Simulation summary

transition-state theory on r2SCAN+rVV10 gives the reaction HfCp(NMe2)3 → C11H22HfN3* + H* (by C-H scission; HfCp(NMe2)3 = (cyclopentadienyl)tris(dimethylamido)hafnium) at a full inhibitor layer of 1-hexyne (bound by BuCCH → C6H9* + ½ H2; 6.3 per nm²) on clean (0001) facet of Ru (supercell area 1.57 nm², p_gas = 10 Pa) (remark: not checked against measurements; from a constrained structure, not a true saddle; the final products' energy is unknown; with estimated vibrations) a log10 of the net rate per site in s⁻¹, ignoring competing reactions (150 °C) of -101.9, a log10 of the net rate per site in s⁻¹, ignoring competing reactions (250 °C) of -83.8 and a log10 of the net rate per site in s⁻¹, ignoring competing reactions (350 °C) of -71.4.